With r²SCAN, we obtain for an O atom (bonded to 1 In and 2 Ga; 2.77 Å from the defect) at interstitial H (charge -1; as a hydroxyl; nearest metals Ga at 2.4 Å, In at 2.7 Å, Ga at 2.7 Å, In at 2.9 Å and Ga at 3.2 Å) in amorphous InGaZnO4 (cooled at 3 K/ps) (remark: not checked against measurements; a learned potential made the glass; it may ionize in a larger cell; metals trap two of the electrons, and in HSE06 such forms are almost never as stable as charge +1; without the cell's charged background, about 0.2 eV higher per unit of positive charge; with the core hole its sign may differ) an initial-state chemical shift of the O 1s binding energy from its mean in the defect-free film of 0.18 eV and an initial-state O 1s core-level shift (CLS) from the same atom's binding energy in the pristine structure of -0.01 eV. With r²SCAN, we obtain for an O atom (bonded to 2 In and 1 Ga; 3.51 Å from the defect) at an O vacancy holding one H (charge +1; as H on metal; the missing O was bonded to 3 In; nearest metals In at 2.1 Å, In at 2.1 Å, In at 2.1 Å, Ga at 3.5 Å and In at 3.8 Å) in amorphous In-Ga-Zn oxide (In:Ga:Zn = 3:1:1) (remark: not checked against measurements; a learned potential made the glass; without the cell's charged background, about 0.2 eV higher per unit of positive charge; with the core hole its sign may differ) an initial-state chemical shift of the O 1s binding energy from its mean in the defect-free film of 0.07 eV and an initial-state O 1s core-level shift (CLS) from the same atom's binding energy in the pristine structure of 0.01 eV. With r²SCAN, we obtain for an O atom (bonded to 1 In and 3 Zn; 2.54 Å from the defect) at interstitial H (charge -1; as H on metal; nearest metals In at 1.9 Å, Zn at 1.9 Å, Zn at 2.4 Å, In at 2.5 Å and Ga at 3.2 Å) in a-InGaZnO (In:Ga:Zn = 5:1:6) (remark: not checked against measurements; a learned potential made the glass; usually not the lowest form at this charge; without the cell's charged background, about 0.2 eV higher per unit of positive charge; with the core hole its sign may differ) an initial-state chemical shift of the O 1s binding energy from its mean in the defect-free film of -0.44 eV and an initial-state O 1s core-level shift (CLS) from the same atom's binding energy in the pristine structure of -0.38 eV. Calculations on an O atom (bonded to 3 In and 1 Zn; 3.94 Å from the defect) at interstitial H (charge +1; as a hydroxyl; nearest metals Zn at 2.5 Å, Zn at 2.5 Å, In at 2.8 Å, In at 2.9 Å and In at 3.1 Å) in amorphous In-Zn oxide (In:Zn = 1:1) with r²SCAN (remark: not checked against measurements; a learned potential made the glass; without the cell's charged background, about 0.2 eV higher per unit of positive charge; with the core hole its sign may differ) yield an initial-state chemical shift of the O 1s binding energy from its mean in the defect-free film of -0.41 eV and an initial-state O 1s core-level shift (CLS) from the same atom's binding energy in the pristine structure of 0.08 eV. Calculations on an O atom (bonded to 2 Ga and 1 Zn; 2.64 Å from the defect) at interstitial H (charge +1; as a hydroxyl; nearest metals Ga at 2.4 Å, Zn at 2.5 Å, Ga at 2.7 Å, Ga at 2.8 Å and Zn at 2.8 Å) in amorphous gallium-zinc oxide (2:1 Ga:Zn) with r²SCAN (remark: not checked against measurements; a learned potential made the glass; without the cell's charged background, about 0.2 eV higher per unit of positive charge; with the core hole its sign may differ) yield an initial-state chemical shift of the O 1s binding energy from its mean in the defect-free film of -0.34 eV and an initial-state O 1s core-level shift (CLS) from the same atom's binding energy in the pristine structure of 0.18 eV. With r²SCAN, we obtain for an O atom (of a hydroxyl; neighbours Zn at 1.99 Å (which has 4 O), Zn at 2.09 Å (4 O), Zn at 2.10 Å (4 O); H at 0.968 Å; 0.97 Å from the defect) at interstitial H (charge +1; as a hydroxyl; nearest metals Zn at 2.4 Å, Zn at 2.6 Å, Zn at 2.6 Å, Zn at 3.0 Å and Ga at 3.0 Å) in amorphous gallium-zinc oxide (1:5 Ga:Zn) (remark: not checked against measurements; a learned potential made the glass; without the cell's charged background, about 0.2 eV higher per unit of positive charge; with the core hole its sign may differ) an initial-state chemical shift of the O 1s binding energy from its mean in the defect-free film of 1.23 eV and an initial-state O 1s core-level shift (CLS) from the same atom's binding energy in the pristine structure of 2.17 eV. With r²SCAN, we obtain for an O atom (bonded to 2 Ga and 1 Zn; 3.02 Å from the defect) at an O vacancy holding two H (charge 0; as two H on metals; the missing O was bonded to 1 In, 1 Ga and 2 Zn; nearest metals Zn at 2.0 Å, Zn at 2.0 Å, Ga at 2.5 Å, In at 2.8 Å and Zn at 3.1 Å) in amorphous In-Ga-Zn oxide (In:Ga:Zn = 2:1:2) (remark: not checked against measurements; a learned potential made the glass; includes a lasting rearrangement of the glass; with the core hole its sign may differ) an initial-state chemical shift of the O 1s binding energy from its mean in the defect-free film of 0.16 eV and an initial-state O 1s core-level shift (CLS) from the same atom's binding energy in the pristine structure of -0.25 eV. With r²SCAN, we obtain for an O atom (bonded to 1 In and 3 Ga; 2.74 Å from the defect) at interstitial H (charge -1; as a hydroxyl; nearest metals Ga at 2.4 Å, Ga at 2.4 Å, Ga at 2.6 Å, In at 2.9 Å and In at 3.1 Å) in amorphous In-Ga oxide (In:Ga = 1:1) (remark: not checked against measurements; a learned potential made the glass; it may ionize in a larger cell; metals trap two of the electrons, and in HSE06 such forms are almost never as stable as charge +1; includes a lasting rearrangement of the glass; without the cell's charged background, about 0.2 eV higher per unit of positive charge; with the core hole its sign may differ) an initial-state chemical shift of the O 1s binding energy from its mean in the defect-free film of 0.39 eV and an initial-state O 1s core-level shift (CLS) from the same atom's binding energy in the pristine structure of 0.30 eV. With r²SCAN, we obtain for an O atom (bonded to 4 Zn; 2.93 Å from the defect) at interstitial H (charge -1; as H on metal; nearest metals Zn at 1.7 Å, Zn at 1.8 Å, Zn at 2.2 Å, Zn at 2.7 Å and Zn at 2.9 Å) in amorphous In-Ga-Zn oxide (In:Ga:Zn = 1:1:4) (remark: not checked against measurements; a learned potential made the glass; usually not the lowest form at this charge; without the cell's charged background, about 0.2 eV higher per unit of positive charge; with the core hole its sign may differ) an initial-state chemical shift of the O 1s binding energy from its mean in the defect-free film of 0.04 eV and an initial-state O 1s core-level shift (CLS) from the same atom's binding energy in the pristine structure of -0.20 eV. Calculations on an O atom (bonded to 2 In and 2 Ga; to 2 In and 1 Ga without the defect; 3.41 Å from the defect) at an O vacancy (charge 0; the missing O was bonded to 1 In, 1 Ga and 1 Zn; nearest metals Ga at 1.5 Å, In at 1.7 Å, Zn at 2.3 Å, In at 3.2 Å and Zn at 3.4 Å) in a-InGaZnO (In:Ga:Zn = 4:2:3) with r²SCAN (remark: not checked against measurements; a learned potential made the glass; with the core hole its sign may differ) yield an initial-state chemical shift of the O 1s binding energy from its mean in the defect-free film of -0.03 eV and an initial-state O 1s core-level shift (CLS) from the same atom's binding energy in the pristine structure of -0.08 eV. Calculations on an O atom (bonded to 2 In, 1 Ga and 1 Zn; 2.93 Å from the defect) at interstitial H (charge -1; as a hydroxyl; nearest metals Zn at 2.3 Å, Zn at 2.6 Å, Zn at 2.6 Å, In at 2.7 Å and Ga at 3.0 Å) in a-InGaZnO (In:Ga:Zn = 5:1:3) with r²SCAN (remark: not checked against measurements; a learned potential made the glass; it may ionize in a larger cell; metals trap two of the electrons, and in HSE06 such forms are almost never as stable as charge +1; without the cell's charged background, about 0.2 eV higher per unit of positive charge; with the core hole its sign may differ) yield an initial-state chemical shift of the O 1s binding energy from its mean in the defect-free film of 0.59 eV and an initial-state O 1s core-level shift (CLS) from the same atom's binding energy in the pristine structure of -0.02 eV. Calculations on an O atom (bonded to 2 In and 2 Ga; 3.67 Å from the defect) at an O vacancy holding one H (charge +1; as H on metal; the missing O was bonded to 3 In and 1 Zn; nearest metals In at 2.0 Å, In at 2.2 Å, Zn at 2.3 Å, In at 2.4 Å and Zn at 3.2 Å) in amorphous In-Ga-Zn oxide (In:Ga:Zn = 4:1:1) with r²SCAN (remark: not checked against measurements; a learned potential made the glass; without the cell's charged background, about 0.2 eV higher per unit of positive charge; with the core hole its sign may differ) yield an initial-state chemical shift of the O 1s binding energy from its mean in the defect-free film of 0.67 eV and an initial-state O 1s core-level shift (CLS) from the same atom's binding energy in the pristine structure of 0.15 eV.